First-principles data

* Sb<sub>2</sub>CrO<sub>2</sub>Se<sub>3</sub> (No. 139): DFT-LDA (remark: doubtful: it includes the strain energy of another functional's geometry) ΔH<sub>f</sub> -0.68 eV atom⁻¹
* RbCs2P (Fm-3m): r²SCAN ΔH<sub>f</sub> -0.21 eV atom⁻¹
* AgInSO<sub>5</sub> (No. 15): GGA-PBEsol ΔH<sub>f</sub> -1.21 eV atom⁻¹
* WNbO<sub>4</sub> (No. 44): GGA-PBEsol ΔH<sub>f</sub> -2.01 eV atom⁻¹
* scheelite-type LuVO4 (I41/a): r²SCAN ΔH<sub>f</sub> -3.23 eV atom⁻¹
* GeTe2 (Pbcn): optB86b-vdW (remark: doubtful: it includes the strain energy of another functional's geometry) ΔH<sub>f</sub> 0.05 eV atom⁻¹
* CaBi<sub>2</sub>ZrO<sub>6</sub> (No. 148): r²SCAN ΔH<sub>f</sub> -2.37 eV atom⁻¹
* SnHgS<sub>2</sub> (No. 160): PET-MAD-S 1.6 (machine-learned potential) ΔH<sub>f</sub> -0.27 eV atom⁻¹